Relaxed structures from a DFT study of Cu on Ga's site at the threading mixed (a+c) dislocation in GaN (P63mc)

They can include metastable forms and reference structures, such as a clean host or a free molecule. Learned potentials proposed many of the starting structures, and made any amorphous part.

The defect in the dipole's cell (CuGa335N336), relaxed in r2SCAN with forces of up to 0.10 eV/Å left:
672
Lattice="19.2073 -19.3712 2.4399 18.9034 19.3712 -3.2153 0 0 10.3674" pbc="T T T"
N 16.954 11.995 -1.871
N 21.714 9.215 -1.771
N 20.17 11.985 -1.759
N 23.339 11.993 -1.79
N 15.478 14.843 -1.821
N 18.726 14.77 -1.665
Ga 13.678 10.166 -1.556
N 21.92 14.762 -1.639
Ga 28.063 7.436 -1.482
N 17.448 17.575 -1.458
Ga 26.459 10.156 -1.361
N 20.625 17.536 -1.441
Ga 16.894 10.119 -1.278
Ga 15.338 12.949 -1.325
Ga 24.923 7.422 -1.187
Ga 23.304 10.157 -1.174
Ga 24.941 12.912 -1.182
Ga 26.631 4.712 -1.101
Ga 18.55 7.351 -1.138
Ga 21.763 7.388 -1.078
Ga 20.117 10.134 -1.147
Ga 18.573 12.9 -1.133
Ga 21.775 12.907 -1.09
Ga 17.152 15.702 -1.011
Ga 20.34 4.614 -0.905
Ga 23.518 4.647 -0.926
Ga 20.357 15.673 -0.945
Ga 28.585 2.08 -0.776
Ga 35.323 0.984 -0.657
Ga 25.46 1.909 -0.68
Ga 19.078 18.454 -0.728
Ga 32.186 1.265 -0.637
Ga 19.144 1.823 -0.616
Ga 22.304 1.866 -0.622
Ga 30.314 -0.531 -0.497
N 32.471 4.804 -0.382
Ga 21.062 -0.926 -0.288
Ga 24.223 -0.891 -0.313
Ga 27.363 -0.816 -0.328
N 7.073 4.639 -0.286
Ga 34.106 3.812 -0.218
Ga 12.849 0.538 -0.125
N 10.348 4.574 -0.116
N 8.859 7.394 -0.067
Ga 26.215 -3.637 0.027
Ga 9.879 0.84 0.029
Ga 3.56 0.919 0.04
Ga 6.727 0.911 0.033
N 31.308 -4.393 0.111
N 10.522 10.206 0.095
Ga 29.487 -3.559 0.241
N 12.117 7.323 0.217
Ga 16.794 -3.797 0.321
Ga 5.435 3.694 0.254
Ga 8.648 3.663 0.326
N 29.531 4.799 0.313
N 13.712 4.409 0.401
Ga 7.207 6.467 0.448
N 13.722 10.18 0.417
N 27.988 7.467 0.46
Ga 11.923 3.575 0.555
Ga 10.426 6.412 0.636
N 15.329 7.283 0.59
N 26.411 10.181 0.584
N 15.374 12.969 0.643
Ga 31.273 -6.289 0.719
N 12.202 -4.772 0.729
N 16.917 10.123 0.688
Ga 15.4 -6.584 0.837
Ga 31.161 4.064 0.756
N 26.594 4.687 0.842
N 18.568 7.331 0.826
N 24.897 7.417 0.759
N 20.117 10.135 0.81
N 23.282 10.166 0.777
N 18.572 12.918 0.827
N 24.896 12.944 0.767
N 10.646 -7.443 0.892
N 17.132 4.505 0.932
Ga 29.612 6.604 0.924
N 21.764 7.375 0.876
Ga 12.081 9.205 0.862
N 21.751 12.928 0.864
N 33.48 -1.654 0.98
N 23.526 4.622 1.026
Ga 13.672 6.288 1.015
N 17.131 15.729 0.95
N 20.323 15.704 1.012
Ga 13.85 -9.267 1.079
N 20.366 4.581 1.055
Ga 28.022 9.274 1.078
Ga 13.693 12.057 1.066
N 7.554 -7.394 1.242
Ga 13.845 -4.063 1.189
Ga 33.126 -3.534 1.233
N 28.634 2.01 1.175
Ga 15.276 9.175 1.186
N 19.039 18.495 1.226
Ga 12.277 -6.584 1.34
N 9.225 -4.669 1.269
N 35.343 1.037 1.302
N 32.213 1.344 1.3
N 19.171 1.78 1.343
N 22.335 1.833 1.336
N 25.494 1.872 1.279
Ga 26.505 6.532 1.335
Ga 16.933 11.983 1.345
N 30.293 -0.552 1.429
N 16.014 1.634 1.357
Ga 16.953 6.401 1.406
Ga 18.511 9.2 1.404
Ga 24.882 9.249 1.351
Ga 23.34 11.992 1.443
Ga 15.447 14.801 1.39
Ga 10.7 -9.246 1.513
N 6.159 -4.611 1.495
Ga 28.192 3.839 1.45
Ga 23.375 6.48 1.531
Ga 21.718 9.226 1.459
Ga 20.157 11.978 1.467
N 11.2 -1.986 1.564
N 24.248 -0.927 1.642
N 27.378 -0.859 1.622
Ga 15.614 3.506 1.595
Ga 20.192 6.451 1.554
Ga 18.7 14.747 1.556
Ga 21.9 14.747 1.589
N 8.055 -1.852 1.681
N 14.764 -1.366 1.707
N 17.907 -1.058 1.728
N 21.086 -0.966 1.669
Ga 35.137 -0.848 1.722
Ga 25.136 3.731 1.698
N 34.107 3.894 1.743
Ga 9.166 -6.508 1.785
N 4.892 -1.834 1.754
N 12.832 0.568 1.805
Ga 18.815 3.652 1.751
Ga 22 3.698 1.779
Ga 17.425 17.539 1.767
Ga 20.597 17.514 1.786
Ga 10.829 -3.824 1.851
N 23.037 -3.713 1.949
Ga 32.114 -0.584 1.869
N 19.878 -3.749 2.024
N 26.245 -3.677 1.989
N 3.587 0.942 1.996
N 6.752 0.938 1.988
N 9.894 0.88 1.98
Ga 27.149 1.026 2
Ga 30.331 1.428 2.013
N 23.06 -14.726 2.113
Ga 7.765 -3.711 2.134
Ga 17.673 0.828 2.11
Ga 20.809 0.91 2.086
Ga 23.97 0.948 2.057
Ga 33.831 2.033 2.075
N 19.885 -14.72 2.173
N 24.824 -11.97 2.246
N 21.626 -6.487 2.189
N 24.818 -6.461 2.172
Ga 4.628 -3.693 2.25
N 29.514 -3.57 2.19
N 5.462 3.718 2.213
N 21.626 -11.98 2.261
N 23.269 -9.226 2.257
N 26.486 -9.2 2.317
N 28.057 -6.403 2.322
N 16.773 -3.881 2.258
Ga 14.654 0.576 2.253
N 8.68 3.697 2.289
N 16.759 -14.648 2.351
N 18.47 -11.964 2.419
N 20.094 -9.244 2.356
N 18.476 -6.535 2.374
Ga 19.559 -1.884 2.444
Ga 22.721 -1.841 2.39
Ga 25.884 -1.795 2.386
Ga 29.05 -1.678 2.361
Ga 12.879 -1.402 2.408
Ga 9.703 -1.005 2.384
Ga 6.517 -0.932 2.446
N 7.23 6.486 2.408
Ga 19.596 -18.447 2.505
Ga 16.393 -2.034 2.536
Ga 3.342 -0.924 2.479
N 11.956 3.595 2.513
N 16.938 -9.25 2.62
N 31.074 3.759 2.568
N 10.462 6.43 2.603
Ga 21.462 -15.683 2.708
N 31.34 -6.294 2.698
Ga 21.495 -4.622 2.692
Ga 24.672 -4.586 2.67
Ga 11.561 1.699 2.713
Ga 2.036 1.847 2.718
Ga 5.206 1.849 2.703
Ga 8.381 1.816 2.721
Ga 18.312 -15.672 2.807
Ga 23.218 -12.909 2.844
N 15.327 -11.927 2.758
Ga 23.239 -7.372 2.843
N 15.341 -6.556 2.775
Ga 27.929 -4.501 2.797
N 12.117 9.197 2.835
Ga 20.056 -12.919 2.927
Ga 21.696 -10.154 2.932
Ga 24.873 -10.128 2.907
Ga 26.443 -7.33 2.899
Ga 18.391 -4.681 2.861
Ga 7.094 4.612 2.935
Ga 32.672 4.704 2.865
N 29.56 6.529 2.868
Ga 28.084 -10.115 3.032
N 13.786 -9.234 3.02
Ga 20.091 -7.409 2.95
N 13.726 -3.778 3.006
N 13.735 6.298 2.994
N 27.975 9.239 3.019
N 13.717 12.067 3.04
Ga 18.553 -10.16 3.113
Ga 29.679 -7.274 3.135
Ga 10.355 4.531 3.097
Ga 8.848 7.378 3.149
Ga 16.931 -12.881 3.16
N 12.191 -11.883 3.221
Ga 16.971 -7.435 3.237
N 33.113 -3.531 3.187
N 15.308 9.172 3.159
N 12.214 -6.525 3.28
Ga 15.318 -4.718 3.332
Ga 31.356 -4.424 3.347
N 26.455 6.489 3.28
N 24.855 9.232 3.299
Ga 10.489 10.194 3.307
N 16.954 11.996 3.313
N 28.117 3.757 3.39
N 16.98 6.38 3.372
Ga 12.079 7.299 3.426
N 18.526 9.196 3.366
N 21.713 9.215 3.413
N 20.169 11.986 3.425
N 23.338 11.995 3.393
N 15.477 14.845 3.362
Ga 15.415 -10.136 3.452
N 10.637 -9.204 3.454
N 15.542 3.521 3.53
N 20.183 6.427 3.512
N 23.343 6.448 3.482
N 18.725 14.771 3.518
N 21.919 14.763 3.544
Ga 13.816 -12.792 3.598
N 25.078 3.68 3.646
Ga 13.758 4.42 3.641
Ga 29.733 4.733 3.575
Ga 13.677 10.166 3.628
Ga 13.841 -7.44 3.676
N 9.104 -6.463 3.728
N 35.104 -0.811 3.674
N 18.772 3.622 3.709
N 21.952 3.656 3.733
Ga 28.053 7.444 3.7
N 20.624 17.538 3.743
N 17.446 17.577 3.726
N 10.734 -3.739 3.787
N 32.08 -0.565 3.803
Ga 15.296 7.291 3.801
Ga 26.456 10.16 3.824
Ga 12.267 -10.1 3.886
N 30.275 1.34 3.949
Ga 16.894 10.12 3.906
Ga 15.338 12.95 3.859
Ga 12.35 -4.725 3.975
N 20.756 0.861 4.039
N 23.909 0.895 4.012
N 27.086 0.973 3.959
N 33.831 2.101 4.021
Ga 18.55 7.352 4.046
Ga 24.919 7.425 3.997
Ga 20.116 10.134 4.036
Ga 23.302 10.159 4.01
Ga 24.939 12.914 4.002
Ga 10.709 -7.414 4.137
N 7.699 -3.661 4.08
N 17.624 0.789 4.059
Ga 17.087 4.556 4.145
Ga 26.625 4.719 4.082
Ga 21.762 7.389 4.106
Ga 18.573 12.901 4.051
Ga 21.774 12.908 4.094
N 4.578 -3.654 4.202
Ga 33.462 -1.723 4.204
N 14.617 0.55 4.186
Ga 17.151 15.704 4.173
Ga 20.356 15.674 4.239
N 22.669 -1.892 4.344
N 25.835 -1.85 4.34
N 28.974 -1.766 4.314
N 12.824 -1.326 4.344
N 9.644 -0.953 4.344
Ga 20.34 4.614 4.279
Ga 23.516 4.647 4.259
N 19.508 -1.937 4.399
N 3.294 -0.883 4.434
N 6.46 -0.886 4.402
Ga 28.593 2.086 4.405
N 19.62 -18.418 4.462
Ga 7.577 -7.388 4.482
Ga 9.253 -4.691 4.513
N 16.391 -2.112 4.487
Ga 35.322 0.983 4.525
Ga 32.189 1.277 4.532
Ga 25.462 1.91 4.505
Ga 19.076 18.457 4.456
N 21.445 -4.662 4.644
N 24.644 -4.62 4.63
Ga 15.989 1.711 4.579
Ga 19.144 1.823 4.567
Ga 22.305 1.866 4.562
N 21.484 -15.66 4.662
Ga 6.151 -4.624 4.73
Ga 30.312 -0.514 4.695
N 11.498 1.781 4.672
N 1.99 1.888 4.672
N 5.163 1.889 4.658
N 8.341 1.864 4.677
N 18.329 -15.638 4.757
N 23.23 -12.892 4.798
N 23.22 -7.387 4.798
N 18.315 -4.737 4.806
N 27.919 -4.55 4.768
Ga 11.148 -2.071 4.798
N 32.58 4.803 4.798
N 20.053 -12.9 4.876
N 21.683 -10.15 4.883
N 24.88 -10.124 4.865
N 20.047 -7.427 4.898
N 26.447 -7.345 4.863
Ga 8.023 -1.884 4.908
Ga 14.735 -1.283 4.945
Ga 17.886 -0.996 4.95
Ga 21.062 -0.926 4.896
Ga 24.223 -0.891 4.871
Ga 27.363 -0.813 4.856
N 7.074 4.639 4.898
N 28.108 -10.114 4.998
Ga 4.863 -1.855 4.982
Ga 34.181 3.783 5.007
N 16.91 -12.849 5.099
N 18.52 -10.156 5.058
N 29.715 -7.291 5.109
Ga 12.849 0.538 5.059
N 10.349 4.574 5.068
N 8.859 7.395 5.117
Ga 18.081 -17.501 5.217
N 16.903 -7.464 5.179
Ga 23.013 -3.679 5.176
Ga 26.215 -3.635 5.211
Ga 9.879 0.84 5.213
Ga 3.56 0.919 5.224
Ga 6.727 0.911 5.217
Ga 23.097 -14.753 5.342
N 15.202 -4.809 5.27
N 31.309 -4.393 5.295
Ga 19.865 -3.709 5.257
N 10.523 10.206 5.279
Ga 19.941 -14.755 5.406
N 15.361 -10.148 5.392
Ga 21.626 -6.461 5.422
Ga 24.802 -6.433 5.398
Ga 29.49 -3.555 5.425
Ga 5.437 3.694 5.438
N 12.117 7.323 5.401
N 13.767 -12.828 5.538
Ga 21.659 -11.991 5.493
Ga 24.836 -11.979 5.472
Ga 23.276 -9.216 5.487
Ga 26.474 -9.194 5.539
Ga 28.023 -6.381 5.541
Ga 16.794 -3.797 5.504
Ga 8.649 3.663 5.51
N 29.628 4.763 5.526
Ga 16.839 -14.7 5.573
Ga 20.122 -9.236 5.592
N 13.766 -7.475 5.616
Ga 18.499 -6.506 5.615
N 13.712 4.409 5.585
Ga 7.208 6.467 5.632
N 28.004 7.455 5.641
N 13.722 10.18 5.601
Ga 18.527 -11.983 5.658
Ga 11.923 3.575 5.739
N 12.206 -10.136 5.827
Ga 10.426 6.412 5.82
N 15.329 7.283 5.774
N 26.417 10.175 5.769
N 15.375 12.968 5.827
Ga 16.99 -9.26 5.861
Ga 31.273 -6.289 5.903
N 12.202 -4.77 5.913
N 24.904 7.414 5.944
N 16.918 10.123 5.872
Ga 15.407 -11.962 5.987
Ga 15.4 -6.584 6.02
Ga 31.301 4.096 5.995
N 26.614 4.688 6.023
N 18.569 7.331 6.009
Ga 12.081 9.205 6.046
N 20.118 10.135 5.994
N 23.284 10.165 5.961
N 18.573 12.918 6.011
N 21.752 12.927 6.047
N 24.899 12.942 5.951
N 10.643 -7.437 6.076
N 17.133 4.505 6.116
Ga 29.632 6.59 6.098
N 21.767 7.374 6.06
N 17.131 15.729 6.134
N 33.477 -1.652 6.166
N 20.369 4.581 6.239
N 23.534 4.621 6.21
Ga 13.672 6.288 6.199
Ga 13.693 12.057 6.25
N 20.323 15.704 6.196
Ga 13.847 -9.264 6.264
Ga 28.03 9.265 6.26
N 7.552 -7.39 6.426
Ga 13.845 -4.061 6.373
Ga 33.125 -3.532 6.417
N 28.641 2.003 6.351
Ga 15.277 9.175 6.37
N 19.039 18.495 6.41
Ga 12.285 -11.929 6.472
Ga 12.276 -6.582 6.524
N 9.224 -4.667 6.453
N 35.337 1.041 6.486
N 32.222 1.349 6.471
N 16.014 1.634 6.541
N 19.172 1.78 6.527
N 22.337 1.833 6.519
N 25.498 1.872 6.462
Ga 26.515 6.53 6.521
Ga 24.885 9.248 6.535
Ga 16.933 11.982 6.529
N 30.289 -0.53 6.617
Ga 28.216 3.833 6.617
Ga 16.954 6.401 6.59
Ga 18.512 9.2 6.588
Ga 21.72 9.226 6.643
Ga 23.341 11.991 6.627
Ga 15.448 14.8 6.574
Ga 10.696 -9.239 6.697
N 6.158 -4.609 6.679
N 11.2 -1.985 6.748
Ga 20.194 6.451 6.738
Ga 23.379 6.479 6.714
Ga 20.157 11.978 6.651
Ga 18.7 14.747 6.739
N 24.248 -0.926 6.826
N 27.377 -0.859 6.805
Ga 15.616 3.506 6.779
Ga 21.901 14.747 6.773
N 8.055 -1.851 6.865
N 4.891 -1.833 6.938
N 14.764 -1.366 6.891
N 17.907 -1.058 6.912
N 21.087 -0.965 6.853
Ga 35.134 -0.844 6.906
Ga 18.817 3.652 6.935
Ga 25.15 3.732 6.881
N 34.113 3.877 6.912
Ga 17.425 17.539 6.95
Ga 9.164 -6.505 6.969
Ga 10.829 -3.823 7.035
Ga 32.107 -0.573 7.047
N 12.832 0.568 6.989
Ga 22.005 3.698 6.962
Ga 20.597 17.514 6.969
N 23.037 -3.712 7.133
N 18.036 -17.453 7.171
N 19.878 -3.749 7.208
N 26.245 -3.677 7.172
N 3.585 0.944 7.179
N 6.751 0.939 7.172
N 9.894 0.881 7.164
Ga 23.973 0.949 7.24
Ga 27.157 1.027 7.182
Ga 30.358 1.5 7.222
N 23.063 -14.726 7.297
Ga 7.764 -3.709 7.317
Ga 17.674 0.829 7.293
Ga 20.811 0.91 7.27
Ga 33.817 2.04 7.28
N 19.895 -14.719 7.356
N 21.63 -11.979 7.444
N 24.826 -11.97 7.43
N 23.271 -9.225 7.441
N 21.626 -6.486 7.373
N 24.819 -6.461 7.355
N 16.773 -3.881 7.441
Ga 4.627 -3.692 7.434
N 29.516 -3.566 7.373
Ga 14.654 0.576 7.436
N 5.46 3.719 7.397
N 16.783 -14.644 7.515
N 20.097 -9.243 7.539
N 26.487 -9.199 7.501
N 28.058 -6.402 7.506
Ga 29.053 -1.67 7.539
N 8.679 3.698 7.473
N 18.479 -11.961 7.602
N 18.477 -6.534 7.557
Ga 19.559 -1.883 7.628
Ga 22.721 -1.841 7.574
Ga 25.885 -1.794 7.57
Ga 12.878 -1.401 7.591
Ga 9.703 -1.004 7.568
Ga 6.516 -0.931 7.63
N 7.23 6.486 7.592
Ga 19.597 -18.448 7.69
Ga 16.393 -2.034 7.72
Ga 3.341 -0.923 7.663
N 11.956 3.595 7.697
N 16.942 -9.248 7.802
N 31.055 3.644 7.786
N 10.462 6.43 7.787
Ga 21.467 -15.684 7.893
N 15.344 -11.923 7.929
N 31.34 -6.293 7.882
Ga 21.496 -4.622 7.876
Ga 24.672 -4.585 7.853
Ga 11.56 1.699 7.897
Ga 2.034 1.848 7.902
Ga 5.205 1.849 7.886
Ga 8.38 1.816 7.904
Ga 18.326 -15.67 7.992
Ga 23.221 -12.909 8.027
Ga 23.24 -7.372 8.027
N 15.342 -6.557 7.959
Ga 18.392 -4.68 8.045
Ga 27.931 -4.499 7.98
N 29.572 6.514 8.037
N 12.117 9.197 8.019
Ga 20.062 -12.918 8.111
Ga 21.698 -10.153 8.116
Ga 24.874 -10.127 8.091
Ga 20.092 -7.408 8.134
Ga 26.444 -7.329 8.082
Ga 7.093 4.612 8.119
Cu 32.663 4.684 8.07
Ga 28.084 -10.114 8.216
N 13.791 -9.236 8.203
N 13.727 -3.779 8.191
N 13.735 6.298 8.177
N 27.981 9.23 8.202
N 13.717 12.067 8.224
Ga 16.944 -12.88 8.339
Ga 18.556 -10.158 8.297
Ga 29.679 -7.273 8.319
Ga 10.355 4.531 8.28
Ga 8.848 7.378 8.333
N 15.308 9.172 8.342
N 12.227 -11.9 8.417
Ga 16.972 -7.434 8.42
N 33.114 -3.532 8.372
N 12.215 -6.527 8.463
Ga 15.319 -4.718 8.516
Ga 31.355 -4.423 8.53
N 26.462 6.484 8.465
N 18.526 9.195 8.55
N 24.857 9.23 8.482
Ga 10.489 10.194 8.49
Ga 15.421 -10.136 8.633
N 10.644 -9.212 8.638
N 28.112 3.738 8.555
N 16.981 6.38 8.556
Ga 12.079 7.298 8.61
N 15.542 3.521 8.714
Ga 29.726 4.728 8.748
N 20.184 6.427 8.695
N 23.346 6.447 8.665
Ga 13.866 -12.807 8.803
N 25.081 3.679 8.828
Ga 13.758 4.42 8.825
Ga 13.842 -7.442 8.86
N 9.107 -6.467 8.912
N 35.105 -0.81 8.858
N 18.772 3.622 8.893
N 21.954 3.656 8.916
N 10.735 -3.74 8.971
N 32.082 -0.568 8.984
Ga 15.296 7.291 8.985
Ga 12.276 -10.108 9.069
N 27.083 0.968 9.142
Ga 12.35 -4.727 9.158
N 17.624 0.789 9.243
N 20.756 0.861 9.223
N 23.908 0.895 9.196
N 30.27 1.324 9.16
N 33.824 2.092 9.227
Ga 10.711 -7.419 9.32
N 7.7 -3.662 9.264
Ga 17.087 4.556 9.329
N 4.579 -3.655 9.386
Ga 33.464 -1.726 9.383
N 14.617 0.55 9.37
N 22.669 -1.892 9.528
N 25.833 -1.852 9.525
N 28.969 -1.773 9.495
N 12.824 -1.326 9.527
N 9.645 -0.953 9.527
N 19.617 -18.414 9.647
N 19.508 -1.937 9.582
N 3.294 -0.883 9.618
N 6.46 -0.886 9.586
Ga 7.58 -7.391 9.666
Ga 9.254 -4.693 9.696
N 16.391 -2.112 9.671
N 21.478 -15.659 9.848
N 21.446 -4.662 9.828
N 24.643 -4.621 9.813
Ga 15.989 1.711 9.763
N 5.163 1.889 9.842
N 18.311 -15.63 9.944
Ga 6.152 -4.625 9.914
N 11.498 1.781 9.855
N 1.989 1.888 9.856
N 8.341 1.864 9.861
N 23.23 -12.892 9.982
N 24.88 -10.124 10.049
N 23.22 -7.387 9.981
N 26.447 -7.346 10.046
N 18.316 -4.735 9.989
N 27.918 -4.553 9.951
Ga 11.148 -2.072 9.981
N 20.055 -12.9 10.06
N 21.684 -10.151 10.067
N 20.047 -7.426 10.081
Ga 8.024 -1.885 10.091
Ga 14.735 -1.283 10.128
Ga 17.886 -0.996 10.133
N 18.522 -10.155 10.241
N 28.108 -10.115 10.182
Ga 4.863 -1.855 10.165
N 16.914 -12.847 10.282
N 29.715 -7.291 10.292
Ga 18.074 -17.497 10.399
N 16.905 -7.46 10.363
Ga 19.865 -3.708 10.44
Ga 23.013 -3.679 10.36
Ga 23.094 -14.753 10.526
N 15.202 -4.809 10.454
Ga 19.931 -14.754 10.591
N 15.369 -10.14 10.574
Ga 21.626 -6.461 10.605
Ga 24.802 -6.434 10.582
N 13.81 -12.826 10.742
Ga 21.659 -11.991 10.677
Ga 24.836 -11.98 10.655
Ga 23.276 -9.216 10.671
Ga 26.474 -9.194 10.723
Ga 28.022 -6.382 10.724
Ga 16.808 -14.688 10.776
Ga 18.53 -11.983 10.841
Ga 20.124 -9.236 10.776
N 13.766 -7.477 10.8
Ga 18.501 -6.504 10.798
N 12.213 -10.146 11.008
Ga 16.995 -9.255 11.044
Ga 15.422 -11.951 11.183
Ga 12.299 -11.948 11.649
N 18.034 -17.453 12.354
